Computed values

reaction RhCp(CO)2* → Rh(CO)2* + (Cp)* on Rh(211) precovered with 11.2 H per nm², A = 1.78 nm²; r²SCAN+rVV10//rev-vdW-DF2 (remark: the same calculation in rev-vdW-DF2 missed its lab check on clean surfaces' barriers; only an estimate, as no saddle converged; the slab's lower magnetic state isn't used); energy of the transition state relative to the gas-phase reactant -3.54 eV